{"formula": "thortveitite-type nickel diarsenate", "xc": "PBE+U", "a-axis lattice constant [Å]": 6.457, "length of lattice vector b [Å]": 8.683, "lattice parameter c [Å]": 4.827, "∠(a, c) of the conventional cell [°]": 101.6}
{"formula": "Mn2NbVO7", "sg": "Ima2", "xc": "PBE+U", "a-axis lattice constant [Å]": 7.037, "length of lattice vector b [Å]": 10.16, "lattice parameter c [Å]": 7.430}
{"formula": "Pb2SSe", "sg": "P4/mmm, no. 123", "case": "3 GPa", "xc": "r2SCAN meta-GGA", "a-axis lattice constant [Å]": 4.230, "lattice parameter c [Å]": 5.979, "ρ [g cm⁻³]": 8.153, "mean nearest-neighbour distance [Å]": 2.990, "smallest first-neighbour distance of selenium [Å]": 2.990, "maximum distance from Se to its first-shell neighbors [Å]": 2.991}
{"formula": "MgCdHg3Te5", "sg": "Imm2", "xc": "DFT (PBEsol)", "a-axis lattice constant [Å]": 4.612, "length of lattice vector b [Å]": 4.612, "lattice parameter c [Å]": 32.17, "ρ [g cm⁻³]": 6.682, "mean nearest-neighbour distance [Å]": 2.806}